Computed values

| Compound | System | Theory | Remark | Result |
|---|---|---|---|---|
| Zn-site-doped InGaZnO4 (R3m, W/(W + Zn) = 6.25 at.%, N_W = 7.7×10²⁰ cm⁻³) | crystal with Ga and Zn in separate layers, periodic array of neutral dopants, at the undoped r2SCAN lattice, site symmetry 3m, no spin-orbit coupling | TASK on r2SCAN geometries | not checked against measurements | mean energy of the second-lowest minority-spin W d level in the conduction band (above the valence band edge) 5.78 eV; bottom of the second-lowest minority-spin W d level in the conduction band (above the valence band edge) 5.73 eV; top of the second-lowest minority-spin W d level in the conduction band (above the valence band edge) 5.82 eV; filling of the second-lowest minority-spin W d level in the conduction band 0.0 %; share on W of the second-lowest minority-spin W d level in the conduction band 61 % |
| gaseous Te(OiPr)2 | name: diisopropoxotellurium | G0W0@ωB97X-D3(BJ)//ωB97X-D3(BJ) | - | binding energy of occupied level 1 (counted from the highest, with levels of like energy grouped) 8.0 eV |
| α-cristobalite SiO2(101) with 4.9 single silanols per nm² | etch step (*O)SiF(CH3)2 + HCl(g) → *OH + SiClF(CH3)2(g) (HCl breaking the last Si-O back bond), 1.63 nm² cell | r2SCAN+rVV10 | - | Si-Cl distance at the transition state (a bond that the reaction forms) 2.21 Å; O-H distance at the transition state (a bond that the reaction forms) 0.98 Å; Cl-H distance at the transition state (a bond that the reaction breaks) 2.16 Å; Si-O distance at the transition state (a bond that the reaction breaks) 2.06 Å |
| β-phase Si3N4(0001) functionalized with 6.0 OH nm⁻² and 6.0 NH nm⁻² | one impact of a neutral 25 eV Ar atom, incident along the normal, on a line that passes 1.51 Å from H 1.1 Å above the top and 0.44 Å from H 0.5 Å above the top, slab at 0 K, depths below the host's highest atom, negative above it | r2SCAN molecular dynamics | one trajectory, not a mean | distance from the projectile to its nearest atom (at 1.2 fs) 2.98 Å; distance from the projectile to its nearest atom (at 7.1 fs) 2.44 Å; distance from the projectile to its nearest atom (at 13 fs) 1.95 Å; distance from the projectile to its nearest atom (at 19 fs) 1.60 Å; distance from the projectile to its nearest atom (at 24.9 fs) 1.78 Å; distance from the projectile to its nearest atom (at 26.6 fs) 1.78 Å |
| W_Al in NiAl(100) (Al termination, depth 2.9 Å) | - | r2SCAN+rVV10 on rescaled rev-vdW-DF2 geometries | the same calculation in rev-vdW-DF2 missed its lab check on pure metals; the clean slab may be magnetic | substitution energy (W taken from solid W, Al returned to solid Al) 2.55 eV |
| alpha-Al2O3 | platinum interstitial, charge +4, atom: O with 4 Al at 1.92 to 2.15 Å and 1 Pt at 1.98 Å, 2.0 Å from the defect | PBEsol ΔSCF on r2SCAN geometries | such values missed their lab check; metastable, as the same atoms form a lower defect | core-level O 1s binding-energy shift (relative to the perfect crystal) 2.71 eV |
| H interstitial near where Al2O3 meets the (0001) face of Al0.25Ga0.75N | 5.0 Å into the Al0.25Ga0.75N from interface 2, the N face, (000-1), of Al0.25Ga0.75N against Al2O3, bonded to 1 N at charge +1, bonded to 2 Al + 1 Ga at charge -1 | r²SCAN | one site in one model; one charge is only metastable; the same calculation in HSE06 missed its lab check | transition level above valence band of Al0.25Ga0.75N (+1/0) 3.70 eV |
| wurtzite AlN | gallium at the aluminum position next to titanium at the aluminum position, charge 0, spin 1/2, about C1 symmetry, nucleus: Ti with 4 N at 1.96 to 2.05 Å, part of the defect and with the most spin | r2SCAN on HSE06 geometries | - | net spin on the atom (in its Voronoi cell) 0.848 electrons |